DFT results

A free-standing 0.42 nm thick (110) film of Al [Fm-3m] (3 atomic layers) was studied in r2SCAN (remark: not checked against measurements), where its energy ΔE above the bulk crystalline phase (T = 0 K) equals 0.508 eV/atom and its surface excess energy based on nominal area at 0 K equals 1.09 J m⁻².
Within r2SCAN+rVV10, (Li, Si)-codoped w-AlN with Li on 8.33% and Si on 16.7% of cation sites (fully relaxed, single Al₃₆Si₈Li₄N₄₈ SQS) is found to have a density ρ of 3.223 g/cm3, an effective frequency of polar phonons polarised perpendicular to c of 661 1/cm and an effective frequency of polar phonons polarised along c of 627 1/cm.
polar orthorhombic (Pca21) HfO2 with Ce on 6.25% of the cation sites, with the dopants filling adjacent cation planes in turn, normal to the polar phase's c axis (stress-free, Hf30Ce2O64 cell) was studied in HSE06, where its mean static relative permittivity at constant strain equals 22.0, its low-frequency dielectric constant along [100], the long axis, at constant strain equals 19.3, its εb at fixed strain (static) equals 23.6 and its static dielectric tensor component ε33 at fixed strain, with 3 along the polar axis c equals 23.2.
Within r2SCAN+rVV10, antipolar orthorhombic (Pbca) Hf0.5Zr0.5O2 with Mn on 3.12% of the cation sites and compensating vacancies on 1.56% of the O sites (stress-free, one quasi-random Zr16Hf15MnO63 cell) (remark: not checked against measurements) is found to have a calculated bandgap energy (counting any defect levels) of 2.34 eV.
Within r2SCAN+rVV10, Pca2₁ HfO₂ with 6.25% La on cation sites, compensated by vacancies on 1.56% of O sites ((111) film, +1% epitaxial strain, one Hf₃₀La₂O₆₃ SQS supercell) (remark: not checked against measurements) is found to have a mean static relative permittivity at constant strain of 23.2, an out-of-plane static dielectric constant at fixed strain of 22.4, a mean optical dielectric constant of 4.70, a low-frequency dielectric constant along [100], the long axis, at constant strain of 20.4, an εb at fixed strain (static) of 24.3 and a static dielectric tensor component ε33 at fixed strain, with 3 along the polar axis c of 24.8.
Within r2SCAN+rVV10, one H2O molecule in methyl-terminated OSG (SiCOH) with Me/Si = 1.0 (Si₂₂C₂₂O₃₃H₆₆ cell) (single-cell bottleneck, center-to-nearest-atom distance 1.62 Å in the pristine glass, closest approach 1.94 Å between H and O) (remark: the glass is a bond-switching model) is found to have a length of the jump through the saddle point of 4.5 Å, a largest shift in position of a glass atom from before to after the hop of 0.8 Å, a single-hop migration barrier from the shallower site (coarser settings) of 0.02 eV and a migration energy Em for that individual jump from its deeper side, computed with coarser settings of 0.43 eV.
Within r2SCAN, a Ga atom (neighbours O at 1.82, 1.83, 1.87 and 1.88 Å; nearest metal Ga at 2.97 Å; 4.37 Å from the defect) at an O vacancy (charge +1; the missing O was bonded to 3 Ga; nearest metals Ga at 1.8 Å, Ga at 1.9 Å, Ga at 2.9 Å, Zn at 3.7 Å and Ga at 3.7 Å) in amorphous Ga-Zn oxide (Ga:Zn = 5:1) (remark: not checked against measurements; a learned potential made the glass; this method's Ga and In couplings were 30 to 70% too small in two measured radicals; the isotropic part lacks core polarization; this form is never the stable one in HSE06) is found to have a Fermi contact term of the ⁶⁹Ga nucleus of 58.7 MHz, a ⁶⁹Ga principal HFCC (smallest in magnitude) of 55.9 MHz, an intermediate-magnitude principal value of the ⁶⁹Ga hyperfine tensor of 56.3 MHz and a ⁶⁹Ga hyperfine principal value (largest in magnitude) of 64.0 MHz.
Within optB88-vdW//r2SCAN+rVV10, MoO2Cl2 adsorbed on a full inhibitor layer of acetylacetone (enol) (bound by Hacac + OH* → C5H7O2* + H2O; 2.0 per nm²), less one molecule per cell, on amorphous TiO₂ with 4.1 OH/nm² (surface cell area 1.46 nm²) (remark: not checked against measurements; a better pose may have been missed; one patch of a glass that a learned potential made) is found to have an energy of molecular adsorption, with negative values meaning bound of -1.07 eV.
rutile-type TiO₂ with 2 substitutional Al on the Ti sublattice and 1 vacancy on the O sublattice per 16-formula-unit cell (lowest arrangement found, (100) film at -2% biaxial strain, space group Cm, the ideal rutile cell's axes) was studied in PBEsol (remark: the same calculation in PBEsol on the r2SCAN+rVV10 structure missed its lab check; the rutile cell can't hold a distortion that may lower it), where its high-frequency dielectric constant along a equals 6.25, its high-frequency dielectric constant along b equals 6.01 and its optical dielectric constant along the c axis equals 7.62.
The reaction Hf-O + HCl → Hf-Cl + H-O of one molecule with one Hf-O bond in non-crystalline HfO₂ (local geometry of one bond selected for a low transition state: length 2.21 Å, Hf–O–Hf angles involving it 93° and 122°, 7 O nearest neighbours at the attacked Hf, 3 Hf at the leaving O) was studied in r2SCAN+rVV10 (remark: a learned potential made the glass; other bonds change too; the molecule falls apart with no barrier; the attacked bond doesn't fully break; includes a lasting rearrangement of the glass), where its ΔZPE of reaction (vs. free molecule + bare glass) equals 0.14 eV.
Within DD-r2SCAN + one-dimensional multiphonon theory with HSE06 coupling, a Se-vacancy complex (SeSi–VSi) in diamond cubic Si (spin state with total moment 1 μB for defect charge +1 and 2 μB for defect charge 0) (remark: the spin is unsure; the carrier changes its orbital on the way; from an extrapolated curve; other routes probably dominate; such values missed their lab check badly, and real capture can be far faster) is found to have a σn(T = 300 K) for direct multiphonon capture of an electron at a defect of charge +1 of 6.4e-18 cm².
the gas-phase dissociative ionization e⁻ + Pt(MeCp)Me2 → PtMe2⁺ + MeCp + 2 e⁻ was studied in ωB97M-V//ωB97X-D3(BJ) (remark: not checked against measurements), where its thermochemical threshold at 0 K equals 10.64 eV.
Within optB88-vdW//rev-vdW-DF2, the reaction CNH* → CN* + H* on Mo(110) (remark: the same calculation in rev-vdW-DF2 missed its lab check) is found to have an activation energy (Ea) relative to the adsorbed reactant state of 0.97 eV.
the Ir(C₂H₅)Cl₂ + H → IrCl₂ + C₂H₆ reaction with all species adsorbed on Ir(111) was studied in optB88-vdW//rev-vdW-DF2 (remark: this method puts whole depositions too far uphill; a bond is so stretched that an adsorbate may be little more than its pieces), where its reaction energy relative to isolated adsorbed species, without coadsorbate interactions equals -0.11 eV.
Within a collision-limit estimate on ωB97M-V//PBE0-D3(BJ), the gas-phase reaction GeEt4 → GeEt3 + Et (remark: not checked against measurements) is found to have an upper-bound log10 k(p→∞) at 200 °C, with k in s⁻¹ of -14.5, an upper-bound log10 k(p→∞) at 300 °C, with k in s⁻¹ of -8.3 and an upper-bound log10 k(p→∞) at 400 °C, with k in s⁻¹ of -4.0.
interstitial H at the Σ9 (221)[1-10] symmetric tilt grain boundary in fluorite CoSi2 (0.79 solute atoms per nm²) was studied in r2SCAN, where its min. H-Co interatomic distance, d_min equals 1.58 Å, its H solute Bader net charge equals -0.21 e and its solute-induced expansion normal to the boundary (relative to the clean boundary) equals 0.00 Å.